{"formula": "ordered Hf₀.₇₅Zr₀.₂₅Se₂", "sg": "P3̄m1", "xc": "PBE+D3(BJ)", "unit-cell edge length a [Å]": 3.722, "c-axis length [Å]": 24.27}